First-principles data

1. HfAl in Cmcm, orthorhombic, nearest-neighbor V_{Al}–Nᵢ pair, in a hole beside the vacant site: DFT-r2SCAN (remark: not checked against measurements; a lower pair with a displaced host atom isn't counted) relative formation energy of N (most stable site = 0) under extreme Hf-rich conditions, at which a native defect forms at no energy cost 0.86 eV, relative formation energy of N (most stable site = 0) under extreme Al-rich conditions, at which a native defect forms at no energy cost 2.19 eV, relative formation energy of N (most stable site = 0) at chemical potentials midway between the two limits 1.53 eV